Computed values

disordered RuO2 on Ru(0001) with an OH density of 3.8 nm⁻² (ruthenium native-oxide model), reaction C2H3O2* → CH3* + CO2 at a full inhibitor layer of acetic acid (bound by AcOH + OH* → C2H3O2* + H2O; 3.8 per nm²), surface cell area 1.57 nm² by transition-state theory on optB88-vdW//r²SCAN+rVV10 (remark: r2SCAN+rVV10 missed its lab check on layers' densities and losses; a higher saddle may lie on the way; a structure isn't fully relaxed; its electronic state is in doubt; one patch of a glass that a learned potential made) => forward activation energy from the Arrhenius equation at 250 °C 1.88 eV, common logarithm of the forward-reaction rate coefficient in s⁻¹ at 250 °C -4.5, log10 of the reverse rate constant in s⁻¹ at 250 °C 4.5